First-principles data

We ran vdW-DF-cx on a neutral strontium interstitial in Sr3RhN3 (P63/m) (28 atoms per supercell, pure elements as reference) (remark: doubtful: it includes the strain energy of another functional's geometry) and found that its E_f is 1.22 eV.